Computed values

When an O atom (bonded to 1 In and 3 Zn; 2.99 Å from the defect) at interstitial H (charge -1; as H on metal; nearest metals Zn at 1.7 Å, In at 2.0 Å, Zn at 2.5 Å, Ga at 3.1 Å and Zn at 3.1 Å) in amorphous multicomponent oxide with In, Ga and Zn cations in a mole ratio of 1:1:2 is calculated with LAK on r2SCAN geometries (remark: such values missed their lab check; a learned potential made the glass; usually not the lowest form at this charge), the ¹⁷O quadrupolar coupling constant C_Q is -2.31 MHz.
When an inhibitor layer of benzaldehyde (bound by benzaldehyde → C7H5O* + ½ H2) on bare Mo(110) slab (1.54 nm² slab cell, inhibitor loading 0.7 molecules/nm²) is calculated with r2SCAN+rVV10, the Φ is 4.45 eV.
When H2S adsorbed on Pt(111), with a quarter layer of O in fcc hollows (2×2) (coverage 0.94 per nm², intact) is calculated with r2SCAN+rVV10 (remark: not checked against measurements), the adsorption energy (negative if bound) is -1.25 eV.
When an In atom (neighbours O at 2.04, 2.06, 2.18, 2.29 and 2.56 Å; nearest metal Zn at 3.03 Å; 2.84 Å from the defect) at an O vacancy holding one H (charge 0; as H on metal; the missing O was bonded to 3 In and 1 Ga; nearest metals Ga at 1.9 Å, In at 2.3 Å, In at 2.5 Å, In at 2.8 Å and In at 2.9 Å) in a-InGaZnO4 at a low density of 5.53 g/cm³ is calculated with HSE06 on r2SCAN geometries (remark: not checked against measurements; a learned potential made the glass; this method's Ga and In couplings were 30 to 70% too small in two measured radicals; the isotropic part lacks core polarization; this form is never the stable one in HSE06), the ¹¹⁵In hyperfine tensor average (Axx + Ayy + Azz)/3 is 76.2 MHz, the ¹¹⁵In HFCC (smallest-magnitude principal component) is 65.0 MHz, the principal ¹¹⁵In hyperfine coupling constant of intermediate magnitude is 67.6 MHz and the principal hyperfine parameter Aii of ¹¹⁵In (largest in magnitude) is 95.9 MHz.
When Ni on Ru's site at the coherent twin boundary on (111) in Ru [Fm-3m] is calculated with PBEsol on r2SCAN geometries (remark: not checked against measurements), the segregation energy at the site closest to the fault plane (negative = bound) is 0.067 eV and the segregation energy at the lowest-energy site near the fault (negative = bound) is -0.062 eV.
We ran transition-state theory on rev-vdW-DF2//r2SCAN+rVV10 (no better than guessing on published processes) on the initial uptake of (cyclopentadienyl)tris(dimethylamido)hafnium after the inhibitor butylphosphonic acid (100 Pa; a layer with a one-molecule gap in each cell wherever it stays) on clean copper (111) versus OH-terminated amorphous SiO2 (4.1 OH/nm²) (precursor pressure at the surface 10 Pa) (remark: this method missed its lab check on sticking probabilities; first steps on ideal surfaces, not a film's selectivity; one patch of a glass that a learned potential made; the slab has a lower form; this approach missed its lab check on selectivity; uptake on Cu(111) is rough; uptake on SiO2 may be too high) and found that its log10 of the Cu(111)/SiO2 uptake rate ratio at 150 °C is -25.9, its log10 of the Cu(111)/SiO2 uptake rate ratio at 250 °C is -22.2 and its log10 of the Cu(111)/SiO2 uptake rate ratio at 350 °C is -19.6.
We ran B2GP-PLYP-D3(BJ)//ωB97X-D3(BJ) on the gas-phase electron-impact dissociative ionization e + RuI(CO) → Ru(CO)⁺ + I + 2e (remark: not checked against measurements; a ground state's spin is unsure) and found that its thermochemical threshold at 0 K is 10.08 eV.
We ran HSE06 on Os(Hf) in baddeleyite-type hafnium(IV) oxide (total spin moment of 1 μB in the -1 charge state and 0 μB in the -2 charge state) (remark: the carrier changes its orbital on the way; such barriers missed their lab check, and real ones can be far lower) and found that its classical activation energy for electron capture at charge -1, from the CC diagram is 0.00 eV and its nonradiative electron capture barrier in the Marcus approximation, charge state -1 before capture is 0.00 eV.
We ran transition-state theory on rev-vdW-DF2//r2SCAN+rVV10 on the reaction SiH2Cl2(g) → SiH2Cl* + Cl* (dissociative adsorption; SiH2Cl goes to the As atom and Cl to the Si atom) at the two atoms of one dimer (bare Si and bare As) on otherwise H-covered Si(001)-2×1 (2.36 nm² cell) (remark: r2SCAN+rVV10 missed its lab check on barriers; a barrierless path may exist; a lower path may exist) and found that its log10(k/s⁻¹) from the adsorbed state at 800 °C is 9.0.
We ran ωB97M-V/SMD//B3LYP-D4 on the aqueous cleavage of the Si-O bond of Si(OH)2-O in the ring Si(OH)2O(SiH2O)2 (a cluster model of strained SiO2) by HF with H3O⁺ (3 further explicit waters, etchant at 1 mol/L, its parts already together, associative path) (remark: this method missed its lab check) and found that its electronic energy of the product complex relative to the isolated reactants is -69.4 kJ/mol.
We ran scalar-relativistic r2SCAN on an isolated pair of neutral Si and Os atoms (lowest electronic state found, the interaction energy over the bare nuclei's repulsion) (remark: not checked against measurements; lacks spin-orbit coupling, which matters here) and found that its φ(r = 0.9 Å) is 0.0109, its φ(r = 1 Å) is 0.00751, its φ(r = 1.1 Å) is 0.00512, its φ(r = 1.2 Å) is 0.00346, its φ(r = 1.3 Å) is 0.00230 and its φ(r = 1.4 Å) is 0.00142.
When the band of the Si-H stretch of SiH bonded to Ge and two Si (one mode per cell) at the reacting site after the step GeH3* → GeH* + H2(g) (at two bonded surface atoms (Ge-GeH3 and Ge-H)) on otherwise hydrogen-terminated Si(110) surface (lateral cell size 1.3 nm²) is calculated with r2SCAN+rVV10 (remark: the product may have lower forms), the band position (harmonic approximation) is 2171 cm-1, the anharmonic frequency (Morse estimate) is 2091 cm-1 and the harmonic frequency with H replaced by D is 1561 cm-1.
We ran r2SCAN+rVV10 on a free-standing (011) slab of polar orthorhombic (Pca21) ZrO2 with 8 cation layers (ε_biaxial = -3%, 1 OH⁻(ads) on P+ and 1 H⁺(ads) on P− per cell of area 36 Å², polar axis ∥ [001]) (remark: not checked against measurements; it may have no barrier to the lower form; only metastable) and found that its tensile (+) or compressive (−) surface stress along the cell's 5.12 Å axis is 3.71 N/m, its surface stress component perpendicular to the 5.12 Å axis (positive in tension) is 7.55 N/m and its unsigned shear surface stress along the cell's 5.12 Å side is 0.46 N/m.
We ran transition-state theory on HSE06-D3(BJ)//r2SCAN+rVV10 on bis(cyclopentadienyl)dimethylhafnium adsorbed on a-Si3N4 with 4.3 NH2/nm² and 4.3 NH/nm² (lateral cell area 1.16 nm², under 10 Pa of gas) (remark: not checked against measurements; one patch of a glass that a learned potential made; the slab has a lower form) and found that its log10 of the equilibrium fractional coverage of the molecular (non-dissociated) precursor state at 250 °C, ignoring its reactions is -5.2.
We ran LAK ΔSCF on r2SCAN geometries on a Ga atom (neighbours O at 1.83, 1.83, 1.84 and 1.86 Å; nearest metal Zn at 3.20 Å) in amorphous In-Ga-Zn oxide (In:Ga:Zn = 5:1:3) (defect-free, quenched sample 2) (remark: not checked against measurements; a learned potential made the glass) and found that its Ga 2p chemical shift in binding energy, referenced to the average of all Ga sites in the defect-free film is -0.53 eV.
We ran r2SCAN+rVV10 on a free-standing 2H-WSe2 monolayer containing O_Se next to V_Se in the opposite Se sublayer (remark: not checked against measurements) and found that its association energy (neutral pair from neutral constituents, energy cost of separating the pair) is 0.18 eV.